Simulation summary

DFT-r2SCAN gives amorphous As32Se68 (remark: a learned potential made the glass) a dielectric constant κ (static) of 10.9.
DFT-r2SCAN predicts that glassy 51.3ZnO-17.3Ga$_2$O$_3$-10.9Al$_2$O$_3$-20.5SnO$_2$ (mol%) (remark: a learned potential made the glass) has a dielectric constant κ (static) of 11.2.
DFT-r2SCAN gives amorphous Al64Sr36 oxynitride with 21% N (remark: a learned potential made the glass) a dielectric constant κ (static) of 10.5.
DFT-r2SCAN predicts that amorphous Hf45Zr29Al16Si10 oxide (remark: a learned potential made the glass) has a dielectric constant κ (static) of 17.4.
DFT-r2SCAN gives glassy 66.7SiO$_2$-22.7B$_2$O$_3$-10.7Al$_2$O$_3$ (mol%) (remark: a learned potential made the glass) a dielectric constant κ (static) of 4.05.
DFT-r2SCAN predicts that glassy Sb$_{22}$Si$_{19}$Ge$_{12}$Te$_{47}$ (remark: a learned potential made the glass) has a dielectric constant κ (static) of 20.6.
DFT-r2SCAN gives glassy Ge$_{15}$Se$_{66}$Te$_{19}$ (remark: a learned potential made the glass) a dielectric constant κ (static) of 11.6.
DFT-r2SCAN gives glassy 23.5Al$_2$O$_3$-45.7TiO$_2$-23.5HfO$_2$-7.4ZrO$_2$ (mol%) (remark: a learned potential made the glass) a dielectric constant κ (static) of 17.3.
DFT-r2SCAN gives glassy 80.2Al$_2$O$_3$-19.8TiO$_2$ (mol%) (remark: a learned potential made the glass) a dielectric constant κ (static) of 10.2.
DFT-r2SCAN predicts that amorphous Hf30Si30Ta24Al16 oxide (remark: a learned potential made the glass) has a dielectric constant κ (static) of 11.1.
DFT-r2SCAN gives glassy 47.7SnO$_2$-16.3In$_2$O$_3$-27.9HfO$_2$-8.1ZnO (mol%) (remark: a learned potential made the glass) a dielectric constant κ (static) of 16.6.
DFT-r2SCAN gives glassy 54In$_2$O$_3$-23Ga$_2$O$_3$-23SnO$_2$ (mol%) (remark: a learned potential made the glass) a dielectric constant κ (static) of 14.7.
DFT-r2SCAN predicts that glassy 95HfO$_2$-5TiO$_2$ (mol%) (remark: a learned potential made the glass) has a dielectric constant κ (static) of 18.8.
DFT-r2SCAN predicts that glassy Ge$_{32}$Se$_{68}$ (remark: a learned potential made the glass) has a dielectric constant κ (static) of 8.47.
DFT-r2SCAN gives amorphous Si53Mg47 oxynitride with 38% N (remark: a learned potential made the glass) a dielectric constant κ (static) of 8.61.
DFT-r2SCAN gives glassy 25.2Al$_2$O$_3$-21.1Ta$_2$O$_5$-37.4HfO$_2$-16.3La$_2$O$_3$ (mol%) (remark: a learned potential made the glass) a dielectric constant κ (static) of 16.3.
DFT-r2SCAN predicts that glassy 76.5HfO$_2$-23.5Nb$_2$O$_5$ (mol%) (remark: a learned potential made the glass) has a dielectric constant κ (static) of 20.3.
DFT-r2SCAN predicts that amorphous Hf30In30Sn20Zn20 oxide (remark: a learned potential made the glass) has a dielectric constant κ (static) of 17.1.
DFT-r2SCAN gives glassy 70SiO$_2$-30MgO (mol%) (remark: a learned potential made the glass) a dielectric constant κ (static) of 5.63.
DFT-r2SCAN gives glassy 46.1TiO$_2$-21.2La$_2$O$_3$-32.7HfO$_2$ (mol%) (remark: a learned potential made the glass) a dielectric constant κ (static) of 24.2.
DFT-r2SCAN gives amorphous Ge24As16Se30Te30 (remark: a learned potential made the glass) a dielectric constant κ (static) of 17.3.
DFT-r2SCAN predicts that amorphous Si50Al31B19 oxide (remark: a learned potential made the glass) has a dielectric constant κ (static) of 4.69.
DFT-r2SCAN gives glassy Si$_{0.7}$B$_{0.24}$Al$_{0.06}$O$_{1.415}$N$_{0.29}$ (remark: a learned potential made the glass) a dielectric constant κ (static) of 4.45.
DFT-r2SCAN predicts that glassy 70SnO$_2$-30SiO$_2$ (mol%) (remark: a learned potential made the glass) has a dielectric constant κ (static) of 12.0.
DFT-r2SCAN gives glassy 85.2La$_2$O$_3$-14.8HfO$_2$ (mol%) (remark: a learned potential made the glass) a dielectric constant κ (static) of 26.9.
DFT-r2SCAN predicts that amorphous As11Ge6Se83 (remark: a learned potential made the glass) has a dielectric constant κ (static) of 8.42.
DFT-r2SCAN predicts that glassy 61Ta$_2$O$_5$-30.5HfO$_2$-8.5Al$_2$O$_3$ (mol%) (remark: a learned potential made the glass) has a dielectric constant κ (static) of 15.4.
DFT-r2SCAN gives glassy 77Nb$_2$O$_5$-23Ga$_2$O$_3$ (mol%) (remark: a learned potential made the glass) a dielectric constant κ (static) of 17.4.
DFT-r2SCAN predicts that glassy 37.9Al$_2$O$_3$-33.1ZrO$_2$-22.1SiO$_2$-6.9HfO$_2$ (mol%) (remark: a learned potential made the glass) has a dielectric constant κ (static) of 11.0.
DFT-r2SCAN predicts that glassy 73.4SiO$_2$-17.7B$_2$O$_3$-8.9Li$_2$O (mol%) (remark: a learned potential made the glass) has a dielectric constant κ (static) of 4.14.
DFT-r2SCAN predicts that glassy 70B$_2$O$_3$-30Li$_2$O (mol%) (remark: a learned potential made the glass) has a dielectric constant κ (static) of 5.56.
DFT-r2SCAN gives glassy 27.4In$_2$O$_3$-38.2GeO$_2$-34.4ZnO (mol%) (remark: a learned potential made the glass) a dielectric constant κ (static) of 13.4.